Computed values

a-InGaZnO4, initially bare, with O swapped for 2 F at 7.7 nm⁻², recoil ejection of In from the surface, kick along the outward normal to the In atom, which has 2 In-O and 4 In-F bonds to the surface and lies 1.78 Å below the highest atom, 1.16 nm² cell at 0 K, one trajectory after a recoil of 8.822 eV, the departing fragment being the kicked atoms with any ligands that hung on them, less any that have broken away by r2SCAN molecular dynamics (remark: may be off, as the trajectory didn't conserve energy well; a learned potential made the glass) → Δz_frag at t = 226.31 fs 3.52 angstrom, Δz_frag at t = 271.31 fs 4.02 angstrom
fluorinated monoclinic HfO2(001) (7.6 bridging fluorine atoms per square nanometre), modified by replacement of O with 2 fluorine atoms, 0.9 per square nanometre, recoil ejection of HfF from the surface, HfF launched outward along the surface normal with 16.03 eV, all its atoms at one velocity, 3 Hf-O and 3 Hf-F surface bonds, Hf 1.70 Å below the highest atom, 1.06 nm² cell at 0 K, single run, the outgoing fragment being the kicked atoms with any ligands still hanging on, minus any that broke away by r2SCAN molecular dynamics (remark: may be off, as the trajectory didn't conserve energy well) → Δz_frag at t = 341.86 fs 6.53 angstrom, Δz_frag at t = 380.86 fs 7.03 angstrom
monolayer of MoS2, then modified (S replaced by 2 O: 5.7 per nm²), recoil ejection of SO2 from the surface, single-trajectory MD, 1.678 eV recoil of the whole SO2 group along the outward surface normal, 2 S-O bonds to the surface, S 0.71 Å below the highest atom, 1.40 nm² cell, 0 K, departing fragment including ligands taken along by the kicked atoms and excluding any that broke off by r2SCAN molecular dynamics (remark: may be off, as the trajectory didn't conserve energy well) → Δz_frag at t = 35.04 fs 0.52 angstrom, Δz_frag at t = 248.04 fs 1.01 angstrom, Δz_frag at t = 305.03 fs 1.51 angstrom, Δz_frag at t = 368.03 fs 2.01 angstrom, Δz_frag at t = 437.03 fs 2.52 angstrom, Δz_frag at t = 512.03 fs 3.01 angstrom
Si(111) with an on-top H monolayer (one per top Si) plus an additional 2.6 HCl per nm², recoil ejection of Si from the surface, kick along the outward normal to the Si atom and not to its ligands, which has 1 Si-Si and 3 Si-Cl bonds to the surface or its ligands and lies 0.82 Å below the highest atom, 1.15 nm² cell at 0 K, one trajectory after a recoil of 4.707 eV, the departing fragment being the kicked atoms with any ligands that hung on them, less any that have broken away by r2SCAN molecular dynamics → Δz_frag at t = 49.21 fs 0.51 angstrom
initially adsorbate-free Mo(110) slab with S added at an areal density of 1.2 nm⁻², recoil ejection of MoS from the surface, single trajectory, E_recoil = 10.77 eV, whole-group kick of MoS (shared ligands counted) outward along the normal, 10 Mo-Mo + 3 S-Mo anchoring bonds, Mo depth 1.66 Å below the highest atom, 0.84 nm² cell at 0 K, departing fragment = kicked atoms + attached ligands − anything broken off by r2SCAN molecular dynamics → Δz_frag at t = 14.31 fs 0.56 angstrom, Δz_frag at t = 28.76 fs 1.05 angstrom, Δz_frag at t = 47.12 fs 1.56 angstrom, Δz_frag at t = 69.28 fs 2.05 angstrom, Δz_frag at t = 101.69 fs 2.53 angstrom, Δz_frag at t = 169.54 fs 3.04 angstrom
wz-ZnO(10-10) surface, modified from bare by replacing O with 2 Cl (4.5 nm⁻²), recoil ejection of ZnCl from the surface, 9.182 eV recoil along the outward surface normal applied to ZnCl as a unit, bridging ligands included, 1 Zn-O, 2 Zn-Cl and 1 Cl-Zn surface bonds, Zn 1.23 Å beneath the topmost atom, 1.34 nm² supercell, T = 0 K, single MD trajectory, fragment taken as the kicked atoms with any ligands carried along, less any that detached by r2SCAN molecular dynamics (remark: may be off, as the trajectory didn't conserve energy well) → Δz_frag at t = 13.92 fs 0.57 angstrom, Δz_frag at t = 25.36 fs 1.02 angstrom, Δz_frag at t = 39.53 fs 1.54 angstrom, Δz_frag at t = 54.44 fs 2.05 angstrom, Δz_frag at t = 70.87 fs 2.58 angstrom, Δz_frag at t = 88.06 fs 3.06 angstrom
hydroxylated α-Al2O3(0001), with 15.3 bridging OH per nm², then modified (OH replaced by Cl: 15.3 per nm²), recoil ejection of Al2Cl5 from the surface, single-trajectory MD, 3.395 eV recoil of the whole Al2Cl5 group along the outward surface normal, 2 Al-Cl bonds to the surface, Al 1.71 Å below the highest atom, 1.37 nm² cell, 0 K, departing fragment including ligands taken along by the kicked atoms and excluding any that broke off by r2SCAN molecular dynamics → Δz_frag at t = 266.04 fs 3.51 angstrom, Δz_frag at t = 317.03 fs 4.02 angstrom, Δz_frag at t = 368.03 fs 4.50 angstrom, Δz_frag at t = 425.03 fs 5.00 angstrom, Δz_frag at t = 497.03 fs 5.52 angstrom, Δz_frag at t = 617.02 fs 6.00 angstrom
initially adsorbate-free Al(110) slab with Br added at an areal density of 17.8 nm⁻², recoil ejection of Br from the surface, kick along the outward normal to the Br atom, which has 1 Br-Al bond to the surface and is outermost, 0.90 nm² cell at 0 K, one trajectory after a recoil of 5.424 eV, the departing fragment being the kicked atoms with any ligands that hung on them, less any that have broken away by r2SCAN molecular dynamics → Δz_frag at t = 168.86 fs 3.57 angstrom, Δz_frag at t = 200.03 fs 4.00 angstrom, Δz_frag at t = 261.52 fs 4.54 angstrom, Δz_frag at t = 292.68 fs 5.03 angstrom